crystal, method, remark, result
TaB2(10-11) on Sn(101), r2SCAN+rVV10, -, interfacial work of separation 1.61 J/m2; closest atomic contact across the interface 2.41 Å; work function of TaB2 minus that of Sn 0.231 eV
"AlB2(10-11) on Cu2HgSiTe4(001), fit 2", r2SCAN+rVV10, this method failed a lab check: work of separation, interfacial work of separation 0.882 J/m2
rhombohedral Ga2O3(10-11) deposited on GeSe(100), r2SCAN+rVV10 with HSE06 band edges, -, E_v(Ga2O3) - E_v(GeSe) -3.69 eV; E_c(Ga2O3) - E_c(GeSe) -0.392 eV
Co2Si(100) on NbC(100), r2SCAN+rVV10, -, interfacial work of separation 4.25 J/m2; closest atomic contact across the interface 1.81 Å; work function of Co2Si minus that of NbC 0.422 eV